Within DFT-HSE06, CsSO2F (Pnma) is found to have a total magnetic moment per atom of 0.0 Bohr magnetons per atom.